Computed values

ordered CdSe0.25Te0.75 (P3m1) / DFT-PBEsol / bulk elastic modulus 43 GPa
Ga3AlBN5 (R3m) / DFT-PBEsol (remark: doubtful: the cell is unstable against strain in DFT) / G_VRH 60.06 GPa / Hill-averaged Young's modulus 164.4 GPa / elastic stiffness constant C11 268.5 GPa / elastic stiffness constant C12 226.0 GPa / elastic stiffness constant C13 102.0 GPa / elastic stiffness constant C33 486.2 GPa
Cd5Pb3S7Te (Cm) / MACE-MPA-0 (machine-learned potential) / atomic volume 30 A^3/atom
PbSrTi2O6 (P4/mmm) / mBJ (remark: doubtful) / CBM effective mass 0.83 m_0
NiAs-type AlAs (P63/mmc), +2% uniaxial strain along [0001] / HSEsol+SOC (remark: doubtful) / total energy per atom referenced to zero strain 2.783 meV per atom
Cs2SnBrCl3I2 (Cm) / DFT-PBEsol / E − E(Fmm2 ordering) 2.806 meV per atom
ScInPbI6 (P312) / DFT-PBEsol / reciprocal of the direction-averaged inverse hole effective mass 1.316 m_0 / G_VRH 4.75 GPa / Hill-averaged Young's modulus 12.91 GPa / elastic stiffness constant C11 25.80 GPa / elastic stiffness constant C12 17.31 GPa
Mn2Au4Zn3 (C2/m) / DFT-PBEsol / atomic volume 15 A^3/atom